Computed values

We ran PBEsol with the coupling to phonons, with spin-orbit coupling on ThTl3 in Pm-3m and found that its Sommerfeld coefficient γ, with spin-orbit coupling is 11.48 mJ/(mol K²).

We ran PBEsol with the coupling to phonons, with spin-orbit coupling on Y2InTe4 in R-3m and found that its Sommerfeld coefficient γ, with spin-orbit coupling is 21.28 mJ/(mol K²).